FeCo2(110) (space group C2/m), film thickness 6.8 Å / DFT (PBEsol) / electronic density of states near the Fermi level (within about 0.2 eV): 0.998 states/eV per atom / spin polarization ratio near the Fermi energy: -58.46 % / highest spin magnetic moment among all atomic sites: 2.827 μ_B
Mg4Ag5Zn, (110)-oriented film, film thickness ~9 Å / r2SCAN meta-GGA (remark: doubtful) / electronic density of states near the Fermi level (within about 0.2 eV): 0.348 states/eV per atom
RhPtNi2 (space group P4mm) / mBEEF / electronic density of states near the Fermi level (within about 0.2 eV): 1.075 states/eV per atom / avg. Fermi velocity vF: 3.516 10⁵ m/s / spin polarization ratio near the Fermi energy: -31.05 % / highest spin magnetic moment among all atomic sites: 0.915 μ_B
Ti3TaIn2 (space group P-3m1) / HSE06 hybrid DFT / electronic density of states near the Fermi level (within about 0.2 eV): 0.533 states/eV per atom
Cu8Ge(110) (space group I4/mmm), film thickness 10.7 Å / HSE06 hybrid DFT / electronic density of states near the Fermi level (within about 0.2 eV): 0.248 states/eV per atom
MoAs2 (space group C2/m) / DFT-LDA / electronic density of states near the Fermi level (within about 0.2 eV): 0.372 states/eV per atom
Y2IrSi2(100) (space group P4/mbm), film thickness 12.9 Å / SCAN+rVV10 / electronic density of states near the Fermi level (within about 0.2 eV): 0.590 states/eV per atom
La2Cu2Ga(101) (space group P4/mbm), film thickness 3.5 Å / r2SCAN+D4 / electronic density of states near the Fermi level (within about 0.2 eV): 0.758 states/eV per atom
Ag2Pd3Sn(010) (space group C2/m), film thickness 6.2 Å / DFT (PBEsol) / electronic density of states near the Fermi level (within about 0.2 eV): 0.438 states/eV per atom
Rh2Ge(100) (space group Pnma), film thickness 10.8 Å / r2SCAN+SOC / electronic density of states near the Fermi level (within about 0.2 eV): 0.816 states/eV per atom
PdNiAu2Sn6(010) (space group P21/c), film thickness 6.4 Å / r2SCAN+rVV10 / electronic density of states near the Fermi level (within about 0.2 eV): 0.392 states/eV per atom
TiNiCu2 (space group P4/nmm) / DFT (PBEsol) / electronic density of states near the Fermi level (within about 0.2 eV): 0.483 states/eV per atom
Zr2IrP (space group P21/m), (010) surface, 3.8 Å film / HSE06 hybrid DFT / electronic density of states near the Fermi level (within about 0.2 eV): 0.561 states/eV per atom
AuCu3 (space group Pmmm) / DFT (PBEsol) / electronic density of states near the Fermi level (within about 0.2 eV): 0.297 states/eV per atom / avg. Fermi velocity vF: 9.338 10⁵ m/s / isotropic shear modulus μ (Hill approximation): 45.46 GPa / Hill-averaged Young's modulus: 125.2 GPa / VRH Poisson's ratio: 0.377 / longitudinal wave velocity of the polycrystalline aggregate: 4.280 km/s; vs lab value: AuCu3 (fcc, Fm-3m): Young's modulus 114.74 GPa (polycrystal)
NbV5W4(110) (space group P4/mmm), film thickness 6.5 Å / HSE06 hybrid DFT (remark: doubtful) / electronic density of states near the Fermi level (within about 0.2 eV): 0.819 states/eV per atom
V4CrCo (space group P4/mmm), (110) surface, 4.1 Å film / r2SCAN+rVV10 / electronic density of states near the Fermi level (within about 0.2 eV): 1.645 states/eV per atom
Ba2PtGa(11-20) (space group R3m), film thickness 6.7 Å / HSE06 hybrid DFT / electronic density of states near the Fermi level (within about 0.2 eV): 0.841 states/eV per atom
ScRhAu2(100) (space group I-4m2), film thickness 6.1 Å / SG4 / electronic density of states near the Fermi level (within about 0.2 eV): 0.577 states/eV per atom
TiAgAl2 (space group I-4m2), (100) surface, 7.8 Å film / WC / electronic density of states near the Fermi level (within about 0.2 eV): 1.013 states/eV per atom
BaSr2FeO5 (space group Immm), (010) surface, 8.8 Å film / HSE06 hybrid DFT / electronic density of states near the Fermi level (within about 0.2 eV): 0.045 states/eV per atom / spin polarization ratio near the Fermi energy: -23.47 % / highest spin magnetic moment among all atomic sites: 4.014 μ_B
CaYCu2Ga4 (space group Amm2) / DFT (PBEsol) / electronic density of states near the Fermi level (within about 0.2 eV): 0.291 states/eV per atom / isotropic shear modulus μ (Hill approximation): 52.21 GPa / Hill-averaged Young's modulus: 129.5 GPa / VRH Poisson's ratio: 0.240 / longitudinal wave velocity of the polycrystalline aggregate: 4.880 km/s / aggregate shear-wave velocity VS: 2.853 km/s
Au7Cu2(10-10) (space group P-62m), film thickness 20.0 Å / vdW-DF-cx / electronic density of states near the Fermi level (within about 0.2 eV): 0.264 states/eV per atom
LaPt, (110)-oriented film, film thickness ~13 Å / DFT (PBEsol) / electronic density of states near the Fermi level (within about 0.2 eV): 0.546 states/eV per atom
YAg8(110) (space group I4/mmm), film thickness 12.4 Å / rev-vdW-DF2 / electronic density of states near the Fermi level (within about 0.2 eV): 0.469 states/eV per atom